Calculated properties

Compound  Space group  System  Functional  Remark  Result  lab value
CoCu2Ni  I-4m2, #119  iron replacing cobalt (Fe_Co), 20% Fe doping  RPBE  -  density of states within about 0.4 eV of the Fermi energy 1.004 states/eV per atom; spin polarization near EF -66.33 %; net spin magnetisation per cell 12.02 μB; maximum local spin moment 2.772 μB  -
HfN2W(11-20) surface  P-6m2, #187  8.9 Å thick layer  PBE  -  density of states within about 0.2 eV of the Fermi energy 0.525 states/eV per atom  -
AuCuSn8(010) surface  C222, #21  5.9 Å thick layer  PBE  -  work function Φ 3.7 eV  -
ordered AgCl0.6Br0.4  Immm, #71  -  HSE06@PBE  -  calculated direct gap Eg,dir 2.249 eV  -
ordered Hf0.5Zr0.5N(11-20) surface  P-6m2, #187  9.5 Å thick layer  PBE  -  E_surf 2.4 J m⁻²  -
NiO2Sr(001) surface  Cmcm, #63  3.7 Å thick layer  LDA  doubtful: it includes the strain energy of another functional's geometry  E_surf 1.4 J m⁻²  -
BiSb3Te6  Pm, #6  nanosheet, layer count 1  PBE+D3(BJ)  -  ionization energy 5.0 eV  -
LiAgCl2  R-3m  -  PBEsol  -  a-axis length 3.663 Å; c lattice constant 21.92 Å  -
CaMgO8Rh4  F-43m, #216  -  PBE  -  average volume per atom 12 Å^3/atom  -
MoSe8TaW2  Pmm2, #25  phosphorus replacing selenium (P_Se) (next to 1 Mo and 2 W), 1 of 16 replaced  PBE+D3(BJ)  -  a-axis length 3.320 Å; lattice constant b 12.50 Å; c lattice constant 5.750 Å; mean dopant-site bond length (CN = 3) 2.416 Å; volumetric strain based on volume per atom -1.259 %  -
MgHgS2  R3m  (11-20) surface, 6.2 Å film  revPBE  -  E_vac − E_CBM 4.0 eV  -
PdPtZn2  Cmcm, #63  -  PET-OMAD-S (machine-learned potential)  -  lowest Γ-point phonon frequency excluding acoustic modes (imaginary reported as negative) 71.97 1/cm  -
ordered InTe0.5Se0.5  Cm, #8  nanosheet, 2-layer  r²SCAN+D3(BJ)  -  CBM effective mass 0.16 m_e  -
bcc Fe  Im-3m  -  PBE  -  density of states within about 0.4 eV of the Fermi energy 0.927 states/eV per atom; spin polarization near EF 29.55 %; maximum local spin moment 2.255 μB  ordered moment = 2.18 μB (for Fe, net of 3d and 4s parts, neutron diffraction)
orthorhombic barium iodide(001) surface  Pnma, #62  21.1 Å thick layer  SevenNet-0 (machine-learned potential)  -  E_surf 0.1 J m⁻²  -
AlGa2InO6  R3, #146  -  SCAN  doubtful: it includes the strain energy of another functional's geometry  ΔE_mix vs. R3 InGa3O6 and R3 InAl3O6 -3.135 meV per atom  -
BST50  I4mm, #107  -  PBEsol  doubtful: it includes the strain energy of another functional's geometry  E_form -3.2 eV atom⁻¹  -
gallium(II) chloride(001) surface  Pnna, #52  4.7 Å thick layer  HSE06@PBE  -  calculated band gap Eg 5.2 eV  -
BrIKRb  P4/mmm, #123  -  PBE  -  average volume per atom 45 Å^3/atom  -
wurtzite zinc sulphide(10-10) surface  -  6.7 Å thick layer  WC  -  calculated direct gap Eg,dir 2.308 eV  bulk ZnS (2H, P63mc): band gap = 3.91 eV (2 K, gap at Gamma)
ordered PbTe0.5S0.5(11-20) surface  R-3m, #166  10.9 Å thick layer  r2SCAN  -  ionization energy 4.6 eV  -
C15 CaIr2  -  neutral calcium vacancy (V_Ca), periodic cell with 24 atoms  PBEsol  -  density of states within about 0.4 eV of the Fermi energy 0.928 states/eV per atom  -
CoFe(100) surface  Cmmm, #65  8.4 Å thick layer  PBE+rVV10L  -  magnetic moment 2.2 μ_B/atom  -
IrPd(110) surface  P4/mmm, #123  5.8 Å thick layer  PBE  -  E_surf 2.1 J m⁻²  -